Computed values

Task: estimate the HSE result for a (100)-oriented film of Zr4N5 (~11 Å thick, outermost N replaced by P).
Answer: density of states within about 0.2 eV of the Fermi level 0.128 states/eV per atom

Task: estimate the r²SCAN result for the (100) surface of Ta3Al2 in P4/mbm (10.4 Å film).
Answer: density of states within about 0.2 eV of the Fermi level 0.649 states/eV per atom

Q: What does HSEsol give for the (001) surface of SrIrSi in P213 (9.7 Å film)?
A: The density of states within about 0.2 eV of the Fermi level is 0.327 states/eV per atom.

Task: estimate the HSE03 result for the (001) face of Pd2Al in Pnma (11.7 Å thick layer).
Answer: density of states within about 0.2 eV of the Fermi level 0.352 states/eV per atom

Q: What does MVS give for a (100)-oriented film of La3B2N4 (~7 Å thick, outermost La replaced by Y)?
A: The density of states within about 0.2 eV of the Fermi level is 0.293 states/eV per atom.

Task: estimate the TASK result for the (101) face of MnCo5 in P4/mmm (11.9 Å thick layer).
Answer: density of states within about 0.2 eV of the Fermi level 0.768 states/eV per atom, spin polarisation near the Fermi level -65.99 % and largest spin moment on one atom 3.651 μB

Task: estimate the r²SCAN result for the (010) face of Hf2Zr2NbN5 in Imm2 (6.8 Å thick layer) (remark: doubtful).
Answer: density of states within about 0.2 eV of the Fermi level 0.357 states/eV per atom

Q: What does HSE give for the (110) face of HfCu2In in Fm-3m (8.9 Å thick layer)?
A: The density of states within about 0.2 eV of the Fermi level is 0.321 states/eV per atom.

Q: What does r2SCAN+rVV10 give for the (11-20) face of YNi4ZnSn2 in R-3m (10.5 Å thick layer)?
A: The density of states within about 0.2 eV of the Fermi level is 0.592 states/eV per atom.

Q: What does GGA-PBEsol give for the (100) face of AuCuZn2 in Pmmn (6.6 Å thick layer) (remark: doubtful)?
A: The density of states within about 0.2 eV of the Fermi level is 0.379 states/eV per atom.

Q: What does r2SCAN+rVV10 give for the (110) face of BaIrP in Cmce (9.1 Å thick layer) (remark: doubtful)?
A: The density of states within about 0.2 eV of the Fermi level is 0.372 states/eV per atom.

Task: estimate the MS0 result for a (0001) film of Ta5Mo2 (about 13 Å thick ({111} on the underlying cubic axes)).
Answer: density of states within about 0.2 eV of the Fermi level 1.117 states/eV per atom

Q: What does PBEsol+SOC give for the (110) face of NaCl-type PuSb (10.9 Å thick layer)?
A: The density of states within about 0.2 eV of the Fermi level is 3.612 states/eV per atom, the largest spin moment on one atom is 4.897 μB and the largest orbital moment on one atom, in size is 2.956 μB.

Task: estimate the GGA-PBEsol result for the (10-10) surface of Ba2Ag3In6 in P-62m (7.4 Å film) (remark: doubtful).
Answer: density of states within about 0.2 eV of the Fermi level 0.396 states/eV per atom

Q: What does rVV10 give for a 2D form of Ti2Mo3S10 in Cm (2L)?
A: The density of states within about 0.2 eV of the Fermi level is 0.365 states/eV per atom.

Task: estimate the HSE result for PtNi8 in I4/mmm.
Answer: density of states within about 0.2 eV of the Fermi level 0.324 states/eV per atom, spin polarisation near the Fermi level -34.03 % and largest spin moment on one atom 1.091 μB

Q: What does DFT-LDA give for CuGaGe in F-43m?
A: The density of states within about 0.2 eV of the Fermi level is 0.335 states/eV per atom and the mean Fermi velocity is 11.17 10⁵ m/s.

Task: estimate the GGA-PBEsol result for the (010) face of SnBiSe3 in P21/m (6.0 Å thick layer).
Answer: density of states within about 0.2 eV of the Fermi level 0.332 states/eV per atom

Task: estimate the r²SCAN result for the (10-10) surface of MgLaAu4Zn2 in R-3m (5.1 Å film).
Answer: density of states within about 0.2 eV of the Fermi level 0.540 states/eV per atom

Q: What does r²SCAN give for the (001) face of NbPtAu in Cmcm (11.6 Å thick layer)?
A: The density of states within about 0.2 eV of the Fermi level is 0.828 states/eV per atom.

Task: estimate the AM05 result for the (110) surface of HfTiCu in I4mm (8.6 Å film).
Answer: density of states within about 0.2 eV of the Fermi level 1.358 states/eV per atom

Q: What does GGA-PBEsol give for the (110) surface of V3Se4 in C2/m (12.8 Å film) (remark: not the ground state)?
A: The density of states within about 0.2 eV of the Fermi level is 0.659 states/eV per atom, the spin polarisation near the Fermi level is 27.90 % and the largest spin moment on one atom is 1.722 μB.

Q: What does HSE give for a (100)-oriented film of V3Ga2 (approximately 10 Å thick)?
A: The density of states within about 0.2 eV of the Fermi level is 0.501 states/eV per atom.

Q: What does GGA-PBEsol give for the (010) surface of La2YRhPd2Sn3 in Amm2 (6.5 Å film)?
A: The density of states within about 0.2 eV of the Fermi level is 0.943 states/eV per atom.